Simulation summary

| Crystal | Case | Functional | Remark | C11 component of the monolayer's 2D stiffness tensor [N/m] | C12 component of the monolayer's 2D stiffness tensor [N/m] |
|---|---|---|---|---|---|
| 2L-PtSe₂ (antiparallel, AbC AcB → AbC BaC sliding) | out-of-plane pressure of 8 GPa, stacking labeled bottom to top, anions in uppercase | r2SCAN+rVV10 | not checked against measurements | 81.9 | 22.9 |
| 2L-ZrSe₂ (antiparallel, AbC AcB → AbC BaC sliding) | out-of-plane pressure of 2 GPa, stacking labeled bottom to top, anions in uppercase | r2SCAN+rVV10 | not checked against measurements | 72.7 | 13.8 |
| 2L-SnSe₂ (antiparallel, AbC AcB → AbC BaC sliding) | out-of-plane pressure of 4 GPa, stacking labeled bottom to top, anions in uppercase | r2SCAN+rVV10 | not checked against measurements | 70.6 | 17.3 |
| bilayer α-In₂Se₃ with oppositely polarized layers (tetrahedral sides inward) sliding from AcBbA BcCaB into AcBbA CaAbC registry | stacking listed bottom to top, anions in uppercase | optB86b-vdW | not checked against measurements | 67.0 | 26.5 |
| R-type WSe₂ homobilayer switching from AbA BcB to AbA CaC stacking by interlayer sliding | out-of-plane pressure of 4 GPa, stacking labeled bottom to top, anions in uppercase | r2SCAN+rVV10 | not checked against measurements | 132.2 | 25.9 |
| parallel-aligned 2L InSe under interlayer sliding from AbbA-BccB to AbbA-CaaC stacking | out-of-plane pressure of 1 GPa, stacking labeled bottom to top, anions in uppercase | r2SCAN+rVV10 | not checked against measurements | 59.9 | 17.5 |
| R-type H-MoTe₂ homobilayer undergoing interlayer translation from AbA BcB to AbA CaC registry | out-of-plane pressure of 2 GPa, stacking labeled bottom to top, anions in uppercase | LDA | not checked against measurements | 96.5 | 20.2 |
| 2L BN (parallel stacking, Ab Bc → Ab Ca sliding) | out-of-plane pressure of 8 GPa, stacking labeled bottom to top, anions in uppercase | LDA | not checked against measurements | 299.1 | 70.7 |
| a parallel bilayer of MoSe2 sliding from AbA BcB to AbA CaC stacking | under a vertical pressure of 4 GPa, sites lettered from the bottom, anions in capitals | LDA | not checked against measurements | 124.4 | 26.0 |
| 2L-PtS₂ (antiparallel, AbC AcB → AbC BaC sliding) | out-of-plane pressure of 8 GPa, stacking labeled bottom to top, anions in uppercase | r2SCAN+rVV10 | not checked against measurements | 96.4 | 26.7 |
| 2L-HfS₂ (antiparallel, AbC AcB → AbC BaC sliding) | out-of-plane pressure of 2 GPa, stacking labeled bottom to top, anions in uppercase | LDA | not checked against measurements | 86.6 | 15.0 |
| R-type WS₂ homobilayer switching from AbA BcB to AbA CaC stacking by interlayer sliding | out-of-plane pressure of 0.5 GPa, stacking labeled bottom to top, anions in uppercase | r2SCAN+rVV10 | not checked against measurements | 159.1 | 35.3 |